Simulation summary

Crystal	Symmetry	experimental value	Method	Shear modulus G [GPa]	Elastic modulus (E) [GPa]	Poisson ratio	Calculated density [g/cm³]	Bulk modulus −V(∂P/∂V) [GPa]	Universal anisotropy index (5G_V/GR + KV/KR − 6)
ScMnSb2	P4/nmm, #129	-	DFT-r2SCAN	38.9	98.1	0.26	6.37	67.4	0.26
Sr2Zn3Al	P-6m2, #187	-	DFT-r2SCAN	20.8	53.1	0.28	4.32	37.2	0.80
Ca3Ag4Ga4	Immm, #71	-	DFT-r2SCAN	24.2	63.4	0.31	5.85	48.8	1.5
SrYb2O4	Pnma, #62	density 8.42 g/cm³ (CaFe2O4 type, X-ray density, X-ray diffraction)	DFT-r2SCAN	73.2	185	0.26	8.42	128	0.16
Hf6CrSi2	P-62m	-	DFT-r2SCAN	67.6	171	0.27	11.4	122	0.95
Mg18Al11	Cm	-	DFT-r2SCAN	25.9	66.7	0.29	2.11	52.7	0.49
Ti2NbTe6	C2/m, #12	-	r2SCAN+rVV10	16.8	42.5	0.27	6.28	28.0	2.7
Ti4AuIn	Cmmm, #65	-	DFT-r2SCAN	45.6	122	0.34	7.92	124	5.2
HfCrFeAl	F-43m, #216	-	DFT-r2SCAN	100	240	0.19	8.84	131	0.18
MgAg4	I4/m, #87	-	DFT-r2SCAN	29.7	80.5	0.35	8.69	91.5	1.8
ScCoNiAl	F-43m, #216	-	DFT-r2SCAN	83.1	207	0.24	5.79	134	0.10
Ge2TeS2	Cc, #9	-	r2SCAN+rVV10	4.6	11.5	0.24	3.44	4.9	14
Ba2FeO4	P21/c	-	r2SCAN+U	30.4	79.0	0.30	5.51	63.6	0.49
TiCl3	C2/c, #15	TiCl3 (hexagonal): density 2.64 g/cm³ (298 K)	r2SCAN+U+rVV10	11.0	27.4	0.25	2.66	16.9	1.8
Ba2SrSb2	P2_1/c, #14	-	r2SCAN+rVV10	8.3	22.4	0.36	4.61	26.0	1.7
ScMn6AlGe5	P-6m2, #187	-	DFT-r2SCAN	82.8	195	0.18	6.68	100	0.06
YNbN2	P63/mmc	-	DFT-r2SCAN	167	409	0.22	7.16	246	0.03
CdC2O4	P21/c	-	DFT-r2SCAN	27.2	69.7	0.28	4.03	41.5	4.5
Cr2Mn2Fe2GeSi	P-4m2, #115	-	DFT-r2SCAN	52.8	136	0.29	6.81	107	1.1
VCo5Al4	P4/mmm	-	DFT-r2SCAN	110	274	0.25	6.51	182	0.73
WMn4Ru	F-43m, #216	-	DFT-r2SCAN	116	287	0.24	11.1	182	0.00
PdTeO3	P2_1/m, #11	-	r2SCAN+rVV10	19.4	50.3	0.30	6.19	39.7	4.1
Cu4TiSe4	I-42m	-	DFT-r2SCAN	32.4	84.1	0.30	5.78	69.0	0.18
BiTi8O7	Cmmm, #65	-	DFT-r2SCAN	90.5	230	0.27	5.89	165	0.22